Simulation summary

hydroxylated (0001) surface of α-Al2O3 at a bridging OH coverage of 15.3 nm⁻², band of the Al-O stretch of OH bonded to two Al (one mode per cell) at the reacting site after the step O-H* + MoCl5 → O-MoCl4* + HCl, 1.4 nm² supercell by r2SCAN+rVV10 (remark: such values missed their lab check in r2SCAN+rVV10; the product may have lower forms; less sure, as it couples to atoms that were held) -> harmonic wavenumber 716 cm-1
otherwise H-covered Si(001)-2×1, with its top layer of Ge, band of the twist of BH2 bonded to two Ge (mixed with the wag of H bonded to B and Ge; one mode per cell) at the reacting site after the step B2H6(g) → BH3* + BH3(g) (at the two atoms of one dimer (bare Ge and bare Ge)), 2.4 nm² supercell by PBEsol (remark: the product may have lower forms) -> harmonic wavenumber 891 cm-1
Ge(110) surface with all other sites capped by H, band of the wag of SiH2 bonded to Ge and Si (one mode per cell) at the reacting site after the step Si2H6(g) → Si2H5* + H* (at two bonded surface atoms (bare Ge and bare Ge)), 1.4 nm² supercell by rev-vdW-DF2 (remark: the product may have lower forms) -> harmonic wavenumber 689 cm-1
(0001) face of beta-Si3N4 carrying 6.0 NH2 sites and 6.0 NH sites per nm², band of the skeletal bend at C bonded to Mo and O (mixed with the skeletal bend at Mo bonded to five C and N; the higher in wavenumber of 2 such; 2 modes per cell) at the reacting site after the step Mo(CO)6 → Mo(CO)5* + CO, 1.5 nm² supercell by PBEsol (remark: such values missed their lab check in r2SCAN+rVV10; the product may have lower forms) -> harmonic wavenumber (intensity-weighted mean) 536 cm-1
hydroxylated (101) face of α-cristobalite SiO2 with 4.9 OH nm⁻² present as single silanols, band of the rock of CH3 bonded to C (mixed with the skeletal bend at C bonded to three C and N; the 4th highest in wavenumber of 4 such; one mode per cell) at the reacting site after the step O-H* + Mo(NtBu)2(NMe2)2 → O-Mo(NtBu)2(NMe2)* + HNMe2, 1.6 nm² supercell by r2SCAN+rVV10 (remark: such values missed their lab check in r2SCAN+rVV10; the product may have lower forms; less sure, as it couples to atoms that were held) -> harmonic wavenumber 569 cm-1, harmonic wavenumber with D in place of H 505 cm-1
AlN(10-10), with one NH2 on each top Al and one H on each top N, band of the rock of CH3 bonded to N (mixed with the rock of CH3 bonded to C; the highest in wavenumber of 3 such; 3 modes per cell) at the reacting site after the step N-H* + Hf(NEtMe)4 → N-Hf(NEtMe)3* + HNEtMe, 0.9 nm² cell by PBEsol (remark: the product may have lower forms) -> harmonic wavenumber (intensity-weighted mean) 1197 cm-1
hydroxylated monoclinic HfO2(-111) slab carrying 2.3 bridging and 2.3 terminal OH groups per square nanometer, band of the Hf-O stretch of OH bonded to Hf (one mode per cell) at the reacting site before the step O-H* + WF6 → O-WF5* + HF, 1.3 nm² supercell by rev-vdW-DF2 (remark: such values missed their lab check in r2SCAN+rVV10; less sure, as it couples to atoms that were held) -> harmonic wavenumber 517 cm-1